Simulation summary

- zinc-blende InP (space group F-43m), Cd on In's site next to P on In's site, charge +1, Cs symmetry, local vibrational mode: the 3rd highest of 9 found about its light atoms: DFT (r2SCAN) (remark: further local modes may be missing) wave number within the harmonic approximation 375 cm⁻¹, harmonic frequency calculated in the 64-atom host supercell with one k-point 375 cm⁻¹
- amorphous In-Zn oxide (In:Zn = 1:2), O atom (of a hydroxyl; neighbours Zn at 1.89 Å (which has 4 O), Zn at 1.94 Å (4 O), Zn at 2.05 Å (4 O); H at 1.060 Å; 1.06 Å from the defect) at interstitial H (charge +1; as a hydroxyl; nearest metals Zn at 2.4 Å, Zn at 2.4 Å, Zn at 2.5 Å, Zn at 2.6 Å and In at 2.6 Å), 1 eV broadening, energy scale calibrated to ZnO's measured peak: LAK with a full core hole on r2SCAN geometries (remark: not checked against measurements; a learned potential made the glass) oxygen K-edge photoabsorption cross section at peak 1 of 3 1.04 Mb, X-ray absorption cross-section σ at the 2nd of 3 O K-edge peaks 1.39 Mb, oxygen K-edge X-ray absorption cross section at peak 3 of 3 0.49 Mb
- Al2O3 (space group R-3c), (10-14) surface, corundum-type structure, 17.8 Å slab, relaxed in the 1×1 cell, a cut that shares one atomic plane's atoms between the two sides, with O outermost on both sides: DFT (r2SCAN) (remark: may be a surface state) ionization energy from the highest occupied level 6.80 eV
- a-SiO$_{2}$ with 2.1 OSiMe3/nm² and 2.1 OH/nm², F atom (bonded to Mo; one of 6 alike) of intact adsorbed MoF6, 0.69 nm⁻² coverage: HSE06 ΔSCF on r2SCAN+rVV10 geometries (remark: its lab check passed, but had no case like this; one small patch, and a learned potential made the glass; the surface is metastable, as it has a lower form; at best metastable, as a reacted form is lower; less sure, as electrons probably drifted into a level that the hole pulls down) F 1s core-level binding energy (CLBE, from the surface's pre-adsorption vacuum level, aligned to one measured peak) 690.96 eV
- cubic Ir (iridium) (space group Fm$\bar{3}$m), cleavage fracture on a (111) plane decorated with Sc_Ir substitutional defects, Γ_Sc = 3.91 nm⁻² (1 per 4 primitive 2D cells), cell charge q = 0, cleaved between atomic planes spaced by 2.22 Å: DFT (r2SCAN) normal traction T$_{n}$ at rigid opening δ = 0.25 Å 34.2 GPa, normal traction T$_{n}$ at rigid opening δ = 0.45 Å 40.3 GPa, normal traction T$_{n}$ at rigid opening δ = 0.65 Å 37.9 GPa, normal traction T$_{n}$ at rigid opening δ = 0.9 Å 30.7 GPa, normal traction T$_{n}$ at rigid opening δ = 1.4 Å 16.3 GPa, normal traction T$_{n}$ at rigid opening δ = 2.2 Å 4.85 GPa
- surface reaction SiHCH$_{2}$CHCH$_{2}$_ads → CH$_{2}$CHCH$_{2}$_ads + SiH_ads at the Co/Si-terminated (110) surface of CoSi$_{2}$: rev-vdW-DF2 (remark: this method missed its lab check; the surface itself rearranges) energy barrier for the surface reaction from the adsorbed initial state 1.14 eV
- decomposition of surface-bound MoOF$_{4}$ to surface-bound MoF$_{4}$ and O on Mo(110) with 7.1 coadsorbed CH$_{3}$ per nm², simulation cell of 1.12 nm² in the surface plane: harmonic transition-state theory on r2SCAN+rVV10//rev-vdW-DF2 (remark: the same calculation in rev-vdW-DF2 missed its lab check on clean surfaces' barriers; the layer rearranges into a higher form than its reference, and a lower one may exist; any barrier to entering the layer is left out; may be too fast, as any rise to the separated fragments isn't counted) log10 of the reactive sticking coefficient at 300 °C, neglecting site blocking by the layer 0.0
- trisilylamine adsorbed on fluorinated bixbyite In2O3(111), with 3.4 bridging F per nm², coverage 0.56 per nm², reacted: split into Si3NH8 (on O) and H (on O), 1 Si-H bond opened: r2SCAN+rVV10 (remark: not checked against measurements; electrons probably enter the slab's conduction band, so it's sensitive to the cell and method; other products may be lower) ΔE$_{ads}$, reactive, from the gas phase (exothermic < 0) -2.21 eV
- monoclinic ScAl$_{7}$N$_{8}$ (space group Cm), Sc-site Au, ordered alloy, under the most favorable growth conditions for the defect, Δμ_Au = 0 eV and Δμ_Sc = -3.33 eV relative to the elemental phases: r2SCAN with HSE06 band edges (remark: the host itself is unstable; the chemical potentials are unsure; the defect may not keep this charge in a larger cell; an unsure finite-size correction; not checked against measurements) E$_{form}$ at the VBM (q = +3) 2.98 eV
- β-gallium oxide (space group C2/m), complex of Ga-site Sn and an O monovacancy, occupying the Ga(6 O, mean 2.00 Å) and O(4 Ga, mean 2.01 Å) sites, net magnetization 1 μB in charge state +2 and 0 μB in charge state +1, metastable configuration in charge states +2 and +1: hybrid DFT (HSE06) (remark: one charge is never the lowest (negative U); the pair isn't bound at some charges; such values missed their lab check) luminescence band width at 0 K for capture of an electron by the defect with charge +2 0.44 eV
- PtAl2 (space group Fm-3m), Ag migration by the vacancy mechanism, on Al's site, paired with a vacancy of Al: RPBE on r2SCAN geometries (remark: the same calculation in r2SCAN missed its lab check) Q at fixed vacancy concentration 0.83 eV
- monoclinic hafnium oxide, complex of O-site S and Hf-site Zr, charge -1, spin 1/2, on the O site with 3 Hf at a mean 2.08 Å, about C1 symmetry, nucleus: Hf with 7 O at 2.05 to 2.27 Å, 3.16 Å from the atom with the most spin: PBEsol on HSE06 geometries ∫(ρ↑ − ρ↓) dV over the atom's Voronoi cell 0.112 electrons
- amorphous indium-gallium oxide (1:2 In:Ga), O atom (bonded to 2 Ga; 3.37 Å from the defect) at an O vacancy (charge 0; the missing O was bonded to 3 Ga; nearest metals Ga at 1.5 Å, Ga at 1.5 Å, Ga at 2.4 Å, Ga at 3.0 Å and Ga at 3.0 Å): DFT (r2SCAN) (remark: such values missed their lab check; a learned potential made the glass) NQCC C_Q for ¹⁷O -6.72 MHz, asymmetry η$_{Q}$ of the quadrupole coupling tensor 0.48
- 3C-silicon carbide, complex of C-site B and a C monovacancy, 3C polytype, charge 0, spin 1/2, about Cs symmetry, nucleus: Si with 3 C at 1.86 to 1.91 Å, 3.19 Å from the atom with the most spin, mean of 2 alike: PBEsol on HSE06 geometries (remark: not a gapped ground state in this method) ∫(ρ↑ − ρ↓) dV over the atom's Voronoi cell 0.075 electrons
- β-Si$_{3}$N$_{4}$(0001) with 6.0 NH and 6.0 Si-H per nm², etch step (*N)2(*NH)SiH + HCl(g) → (*N)(*NH)SiHCl + *NH (HCl breaking the Si-N back bond (to *N)), periodic slab with a lateral area of 1.50 nm²: HSE06-D3(BJ)//r2SCAN+rVV10 with a ωB97M-V cluster correction (remark: r2SCAN+rVV10 missed its lab check on barriers) E(TS) − E(adsorbed reactants) 1.20 eV, ΔE$_{TS}$ vs. isolated reactants 0.91 eV, E$_{a}$,rev 0.03 eV
- CH3O adsorbed on Ru(10-15) precovered with 1.8 (Cp) per nm², 1.69 nm² cell: rev-vdW-DF2 (remark: this method missed its lab check on clean surfaces) formation energy w.r.t. CH$_{4}$(g) + H$_{2}$O(g) + H$_{2}$(g) 0.08 eV
- initially bare Au(100), after adsorbing 8.9 Cl per nm², 1.34 nm² cell: r2SCAN+rVV10 (remark: a rebuilt layer, which a real surface needn't reach; this method missed its lab check on level shifts) vacuum level relative to the Fermi level 6.87 eV, work function change relative to the unmodified surface 1.74 eV
- amorphous indium-gallium oxide (1:1 In:Ga), O atom (bonded to 1 In and 2 Ga; 3.50 Å from the defect) at an O vacancy (charge 0; the missing O was bonded to 3 In and 1 Ga; nearest metals In at 1.7 Å, In at 2.0 Å, In at 2.4 Å, Ga at 2.4 Å and Ga at 3.4 Å): DFT (r2SCAN) (remark: not checked against measurements; a learned potential made the glass; with the core hole its sign may differ) initial-state ΔBE(O 1s) vs. the O mean in the defect-free film -0.27 eV, initial-state O 1s core-level binding energy shift relative to the same atom in the defect-free structure 0.09 eV
- rutile titanium dioxide, O monovacancy, charge 0, spin 1, about C1 symmetry, nucleus: O with 3 Ti at 1.75 to 2.03 Å, 7.2 Å from the atom with the most spin: PBEsol on HSE06 geometries ¹⁷O A$_{iso}$ 1.96 MHz, anisotropic part b of the ¹⁷O hyperfine interaction (A∥ = a$_{iso}$ + 2b) -0.72 MHz, ¹⁷O quadrupole coupling constant 1.09 MHz, ∫(ρ↑ − ρ↓) dV over the atom's Voronoi cell 0.011 electrons
- [Fe(C$_{4}$H$_{14}$N$_{3}$)(OH)(H$_{2}$O)$_{3}$]³⁺ complex in water, octahedral, sextet, ligand bound by 2 amine N, protonated at amine N; ligand, in any protonation state: diethylenetriamine: ωB97M-V/SMD//B3LYP-D4 with no outer waters q$_{IAO}$(Fe) 1.90 e, intrinsic atomic orbital charge on the diethylenetriamine ligand 1.27 e, hydroxide ligand IAO charge -0.54 e, average IAO charge per water ligand 0.13 e, IAO partial charge of the most positively charged hydrogen atom 0.449 e, electron spin population at the iron centre 4.32
- (111)-oriented germanium in which every top surface atom carries one H atom, etch step (*Ge)GeCl3 + H2O(g) → *GeH + GeCl3(OH)(g) (H2O breaking the last Ge-Ge back bond), periodic slab with a lateral area of 1.25 nm²: r2SCAN+rVV10 (remark: this method missed its lab check on barriers) E(TS) − E(adsorbed reactants) 2.28 eV, ΔE$_{TS}$ vs. isolated reactants 2.00 eV, reverse activation energy relative to the adsorbed products 1.61 eV, overall energy barrier (largest increase from any state to a subsequent one, including desorption) 2.28 eV
- amorphous indium-zinc oxide (1:3 In:Zn), In atom (bonded to 5 O at 2.09 to 2.24 Å), defect-free quenched configuration #7: r2SCAN with semicore states (remark: such values missed their lab check, which had only other elements; a learned potential made the glass) ¹¹⁵In quadrupolar coupling constant C_Q 395 MHz
- hexagonal La2O3 (space group P-3m1), Zr on La's site next to interstitial H, charge +1, spin 1/2, about C1 symmetry, nucleus: O with 1 Zr at 2.17 Å and 3 La at 2.48 to 2.57 Å, 2.52 Å from the atom with the most spin: hybrid DFT (HSE06) (remark: this charge is never the stable one) ¹⁷O A$_{iso}$ -10.4 MHz, anisotropic part b of the ¹⁷O hyperfine interaction (A∥ = a$_{iso}$ + 2b) -4.49 MHz, ¹⁷O quadrupole coupling constant -0.85 MHz, asymmetry of the EFG tensor 0.76, ∫(ρ↑ − ρ↓) dV over the atom's Voronoi cell 0.034 electrons, net s-electron spin within the atom's projector augmented-wave sphere 0.001 electrons
- zinc-blende aluminum arsenide, complex of As-site O and an Al monovacancy, -2 charge state, C_3v configuration: PBEsol at r2SCAN's lattice average O–Al bond length (3 bonds of the defect O, 64-site supercell, single k-point) 1.926 Å